{"formula": "bare Cu2O(111)", "case": "ligand transfer O* + Hacac → O-H* + acac*, which hands acac to a top Cu atom (originally bonded to 1 O), 1.24 nm² cell", "xc": "r2SCAN+rVV10", "remark": "not checked against measurements", "adsorption energy before reaction (negative if bound) [eV]": -1.47, "reaction energy (from the separated reactants to the product) [eV]": -1.41}
{"formula": "surface decomposition of AlHCl* to AlH* + Cl* on the Al termination of Al3Ta(110)", "xc": "harmonic transition-state theory on r2SCAN+rVV10//rev-vdW-DF2", "remark": "the same calculation in rev-vdW-DF2 missed its lab check on barriers; no saddle was found on the path", "log10 of the forward rate constant in s⁻¹ (200 °C)": 6.2, "log10 of the forward rate constant in s⁻¹ (300 °C)": 7.5, "log10 of the forward rate constant in s⁻¹ (400 °C)": 8.4}
{"formula": "(0001)-oriented α-quartz SiO2 with 2 Cl in place of each of 1.4 O atoms per nm² of its originally bare, siloxane-bridged surface", "case": "1.44 nm² cell", "xc": "r2SCAN+rVV10", "remark": "a rebuilt layer, which a real surface needn't reach; from a provisional projection", "mean Cl-Si ICOHP (added Cl bonded to 1 Si) [eV]": -8.31, "mean Cl-Si bond order ICOBI (added Cl bonded to 1 Si)": 0.91}
{"formula": "defect complex of an oxygen vacancy and an added nitrogen atom near the a-SiO2/a-InGaZnO4 heterointerface", "case": "1.6 Å into the amorphous SiO2 from interface 1", "xc": "r2SCAN meta-GGA", "remark": "one site in one model; shallow levels aren't counted", "stable charge with the Fermi level at the VBM of amorphous InGaZnO4 [e]": 0.00, "stable charge with the Fermi level at the CBM of amorphous InGaZnO4 [e]": -1}
{"formula": "gaseous Fe(OAc)2⁺", "case": "sextet, cation of: bis(acetato)iron", "xc": "ωB97M-V//ωB97X-D3(BJ)", "electronic energy of the quartet relative to the sextet [eV]": 0.23}
{"formula": "bare Cu(111) slab", "case": "reaction Ru(EtCp)2 → Ru(EtCp)* + EtCp* (Ru(EtCp)2 = bis(ethylcyclopentadienyl)ruthenium) at a full inhibitor layer of butylphosphonic acid (bound by BuPO3H2 → PC4H10O3* + ½ H2; 5.4 per nm²), less one molecule per cell,, 1.48 nm² cell, gas at 10 Pa", "xc": "transition-state theory on optB88-vdW//r2SCAN+rVV10", "remark": "not checked against measurements; a surface atom is drawn up, over an unknown barrier; from a constrained structure, not a true saddle; the inhibitors move aside, over an unknown barrier; the reference layer relaxed to a lower form; with estimated vibrations", "log10 of the rate constant of the reaction from the adsorbed state in s⁻¹ (250 °C)": -19.1}
{"formula": "an O vacancy in amorphous In-Ga oxide (In:Ga = 1:5)", "case": "180-atom sample no. 7", "xc": "HSE06 + transition-state theory with r2SCAN prefactors", "remark": "a learned potential made the glass; not checked against measurements", "log10 of the defect's diffusivity in cm²/s (charge +2, at 100 °C)": -19.7, "log10 of the defect's diffusivity in cm²/s (charge +2, at 200 °C)": -16.2, "log10 of the defect's diffusivity in cm²/s (charge +2, at 300 °C)": -13.9, "log10 of the defect's diffusivity in cm²/s (charge +2, at 400 °C)": -12.3}
{"formula": "bare Ru(0001)", "case": "reaction [C5H14NSi]* + Ta(NMe2)5 → NMe2* + [C5H14NSi]Ta(NMe2)4* (Ta(NMe2)5 = pentakis(dimethylamido)tantalum) at a full inhibitor layer of (dimethylamino)trimethylsilane (bound by SiMe3(NMe2) → SiC5H14N* + ½ H2; 1.9 per nm²), 1.57 nm² cell, gas at 10 Pa", "xc": "transition-state theory on optB88-vdW//r2SCAN+rVV10", "remark": "not checked against measurements; from a constrained structure, not a true saddle; with estimated vibrations", "log10 of the rate constant of the reaction from the adsorbed state in s⁻¹ (250 °C)": -20.6}
{"formula": "beta-Si3N4", "sg": "P6_3/m", "case": "(Mg_Si + Si_N) complex, charge -2, C1 but nearly Cs symmetry, local vibrational mode: the 2nd highest of 4 found about its light atoms, mostly of atoms other than the defect's Mg", "xc": "r2SCAN meta-GGA", "remark": "further local modes may be missing", "share of the mode's kinetic energy (on an N 1.94 Å from the defect's Mg, the higher in share of 2 such)": 0.45, "share of the mode's kinetic energy (on an N 1.94 Å from the defect's Mg, the lower in share of 2 such)": 0.27, "share of the mode's kinetic energy (on a nearby Si, the highest in share of 3 such)": 0.05, "share of the mode's kinetic energy (on a nearby Si, the 2nd highest in share of 3 such)": 0.05, "share of the mode's kinetic energy (on a nearby Si, the 3rd highest in share of 3 such)": 0.03}
{"formula": "amorphous InGaZnO4", "case": "O atom (bonded to 1 In and 2 Zn; to 1 In, 1 Ga and 2 Zn without the defect; 3.63 Å from the defect) at an O vacancy (charge 0; the missing O was bonded to 2 Ga and 1 Zn; nearest metals In at 2.1 Å, Zn at 2.1 Å, Ga at 2.2 Å, Ga at 2.9 Å and In at 3.2 Å)", "xc": "r2SCAN meta-GGA", "remark": "not checked against measurements; a learned potential made the glass; with the core hole its sign may differ", "initial-state O 1s binding-energy shift (relative to its element's mean in the defect-free film) [eV]": -0.40, "initial-state O 1s binding-energy shift (relative to the same atom without the defect) [eV]": -0.31}
{"formula": "intermediate of the gas-phase reaction Al(CH3CH(CH3)O)(CH3)2 + Si(OCH3)(OSiH3)3 → Al(CH3O)(CH3)2 + Si(OSiH3)3(OCH(CH3)2)", "case": "singlet, with both the old and the new bonds; second reactant: a molecular model of a methoxy group; surface modeled: silica", "xc": "ωB97M-V//ωB97X-D3(BJ)", "remark": "not checked against measurements", "enthalpy at 298 K relative to the separated reactants [kJ/mol]": -118.5}
{"formula": "gaseous 2,2,6,6-tetramethyl-3,5-heptanedione (enol) (Hthd)", "case": "C atom (bonded to O and 2 C; C-O 1.32 Å, C-C 1.37 to 1.51 Å), isolated molecule", "xc": "r2SCAN ΔSCF on r2SCAN+rVV10 geometries", "core-level C 1s binding energy (from the vacuum level, calibrated to one measured line) [eV]": 292.21, "core-level C 1s binding-energy shift (relative to C bonded to 4 H in gaseous CH4) [eV]": 1.37, "initial-state part of the C 1s shift (relative to C bonded to 4 H in gaseous CH4) [eV]": 2.90, "final-state (screening) part of the C 1s shift (relative to C bonded to 4 H in gaseous CH4) [eV]": -1.53}
{"formula": "HfO2 on Si(001)", "case": "O atom (bonded to 1 H at 0.96 Å and 3 Hf at 2.13 to 2.64 Å; bonded to the added H; 2.9 Å into the amorphous HfO2 from the interface) at interstitial H (charge +1; 2.2 Å into the amorphous HfO2 from the interface) in a stack", "xc": "HSE06 ΔSCF", "remark": "atoms' shifts narrowly missed their lab check; one small model of the interface", "core-level O 1s binding-energy shift (relative to the mean line inside the amorphous HfO2 without the defect) [eV]": 1.78}
{"formula": "α-AlF3(01-12) at its fivefold site", "case": "reaction Al* + 3 F* + 3 SiI4(g) → Al vacancy + AlI3(g) + 3 SiFI3(g) at a top Al atom (originally bonded to 5 F), 1.92 nm² cell", "xc": "ωB97M-V//r2SCAN+rVV10", "remark": "r2SCAN+rVV10 missed its lab check on which materials etch", "overall reaction energy per atom removed [eV]": 4.71}
{"formula": "reaction HF* + O* → OH* + F* on Al-terminated θ-CuAl2(001)", "xc": "rev-vdW-DF2", "remark": "not checked against measurements", "reaction energy (each species adsorbed separately) [eV]": -0.93}
{"formula": "GaAs", "sg": "F-43m", "case": "interstitial Zn at the Ga core of the 90° Shockley partial, Burgers vector 1/6⟨112⟩, line along ⟨110⟩, glide plane (111), core structure: glide set, with the double-period reconstruction, one defect per 16.0 Å of line", "xc": "HSE06 on r2SCAN geometries", "remark": "not checked against measurements", "most stable charge state (at the core, Fermi level at mid-gap) [e]": 2, "most stable charge state (in the bulk, Fermi level at mid-gap) [e]": 2, "transition level above the bulk valence band (+2/0, in the bulk) [eV]": 0.78}
{"formula": "reaction Ni(iPr-amd)2* + H* → Ni(iPr-amd)* + HiPr-amd* on Al/Ni-terminated NiAl(110)", "case": "HiPr-amd: N,N'-diisopropylacetamidine, iPr-amd: N,N'-diisopropylacetamidinate", "xc": "harmonic transition-state theory on RPBE//rev-vdW-DF2", "remark": "the saddle is only one stage's, and another may be higher; DFT didn't follow the whole path", "log10 of the forward rate constant in s⁻¹ (200 °C, per site at unit coverages)": 6.5, "log10 of the forward rate constant in s⁻¹ (300 °C, per site at unit coverages)": 7.6, "log10 of the forward rate constant in s⁻¹ (400 °C, per site at unit coverages)": 8.4, "log10 of the backward rate constant in s⁻¹ (300 °C, per site at unit coverages)": -11.7}
{"formula": "polar orthorhombic Hf0.5Zr0.5O2 whose cation sites are 3.12% Y and 3.12% Gd, with 1.56% of the O sites vacant to compensate", "case": "stress-free, one quasi-random Hf15Zr15YGdO63 cell", "xc": "r2SCAN+rVV10", "mean Born effective charge of Y [e]": 3.99, "mean Born effective charge of Hf [e]": 5.22, "mean Born effective charge of Zr [e]": 5.29, "mean Born effective charge of Gd [e]": 4.02, "mean Born effective charge of O [e]": -2.63}
{"formula": "amorphous oxide of In and Zn in the atomic ratio 1:5", "case": "Zn atom (bonded to 4 O; 3.12 Å from the defect) at an O vacancy holding one H (charge -1; as H on metal; the missing O was bonded to 4 Zn; nearest metals Zn at 1.8 Å, Zn at 1.9 Å, Zn at 2.1 Å, Zn at 2.7 Å and Zn at 3.1 Å)", "xc": "r2SCAN meta-GGA", "remark": "not checked against measurements; a learned potential made the glass; it may ionize in a larger cell; metals trap two of the electrons, and in HSE06 such forms are almost never as stable as charge +1; without the cell's charged background, about 0.2 eV higher per unit of positive charge; with the core hole its sign may differ", "initial-state Zn 1s binding-energy shift (relative to its element's mean in the defect-free film) [eV]": -0.06, "initial-state Zn 1s binding-energy shift (relative to the same atom without the defect) [eV]": 0.13}
{"formula": "m-HfO2", "case": "Si_Hf center, net spin 1 μB at charge +1 and 0 μB at charge 0", "xc": "r2SCAN meta-GGA", "remark": "the host also self-traps holes; from an extrapolated curve; such barriers missed their lab check, and real ones can be far lower", "classical capture barrier from the configuration-coordinate curves (hole capture at charge 0) [eV]": 0.19, "Marcus capture barrier (hole capture at charge 0) [eV]": 0.23}
{"formula": "gaseous RuO3F⁻", "case": "triplet, anion of: fluorotrioxoruthenium", "xc": "ωB97X-D3(BJ)", "Ru-O distance (center to ligand) [Å]": 1.712, "Ru-F distance [Å]": 1.901, "F-Ru-O angle [degrees]": 103, "O-Ru-O angle [degrees]": 115}
{"formula": "Σ51 (551)[1-10] symmetric tilt grain boundary in diamond-cubic Ge", "xc": "r2SCAN meta-GGA", "remark": "not checked against measurements", "grain boundary energy [J/m²]": 0.410, "excess volume per area [Å]": 0.04}
{"formula": "Mo_3 cluster on bare TaN(100) with a distorted cubic structure of the substrate", "case": "lowest form found, unreacted with the surface", "xc": "r2SCAN+rVV10", "remark": "this method missed its lab check; rests on an intact structure that is metastable against reacting with the surface; the program warned about an electronic state; the slab's magnetism may be an artefact; a soft, vacancy-free slab, unlike the real crystal", "energy to detach one atom as an isolated adatom [eV]": 1.64}
{"formula": "gas-phase reaction Ru(chd)(CO)2 + Si(NH2)(OSiH3)3 → RuH(NHSi(OSiH3)3)(chd)(CO)2", "case": "second reactant: a molecular model of an amino group on oxide; surface modeled: silicon oxynitride; chd: 1,3-cyclohexadiene", "xc": "r2SCAN-D4//ωB97X-D3(BJ)", "remark": "not checked against measurements; the pair has a much lower bound form, so the molecule may stay on the site instead; a species has a lower, rearranged form; the path may end in a higher isomer of the product", "reaction enthalpy at 298 K [kJ/mol]": -5.2}